First-principles data

compound; symmetry; system; functional; remark; result
BiBaAsB2O7; R3, #146; -; MS-PBEl; -; hole effective mass mh* harmonically averaged over directions 1.772 m_e
Rb2CsP; Fm-3m, #225; in the unit cell of CsRb2As; PBEsol+D3(BJ); without LO-TO splitting; highest phonon wavenumber at q = 0 (without LO–TO splitting) 114 1/cm
CuHg2InSe4; I-42m; -; LDA; -; ΔHf -0.32 eV per atom
ordered Mg0.5Zn0.5Ag; P4/mmm, #123; -; r²SCAN; -; "average DOS within approximately ±0.2 eV of the Fermi level 0.249 states/eV per atom; polarization-averaged intraband plasma energy 8.687 eV; basal-plane Drude plasma energy ħω_p 8.716 eV; ħω_p,c 8.629 eV; orientationally averaged ρλ figure of merit 9.266 10⁻¹⁶ Ω m²; in-plane ρλ product 9.121 10⁻¹⁶ Ω m²"
MoTi3S2Se6; Pmm2, #25; -; SCAN+rVV10; -; average DOS within approximately ±0.4 eV of the Fermi level 0.369 states/eV per atom
InSn3N; Pm-3m, #221; -; r²SCAN; -; computed bandgap 0.00 eV
BiCsN; C2/m, #12; under biaxial strain of -1% in the (010) plane; HSE; doubtful: it relaxed to a cell whose proportions differ from the given one's by over 8%; "average DOS within approximately ±0.2 eV of the Fermi level 0.460 states/eV per atom; strain energy per atom 0.307 meV atom⁻¹; average in-plane normal stress (+ tensile, − compressive) -0.117 GPa"
Zr2SSeTe2; P3m1; -2% biaxial strain in the (0001) plane; r²SCAN+rVV10; -; frequency of the lowest Γ-point optical mode (negative values denote imaginary frequencies) 23.80 1/cm
PtLaAg; P4/nmm, #129; in the unit cell of MgLaPt; BLYP; -; computed bandgap 0.00 eV
Bi2CuNi; P-3m1, #164; -; LDA; -; "average DOS within approximately ±0.2 eV of the Fermi level 0.420 states/eV per atom; avg. Fermi velocity vF 7.032 10⁵ m/s"
CaHOF; R3m, #160; under biaxial strain of +1.6% in the (0001) plane; r²SCAN; -; cell volume per atom 14.0 Å³ per atom
tetragonal scheelite NbLuO4; -; -; HSE; -; computed bandgap 5.50 eV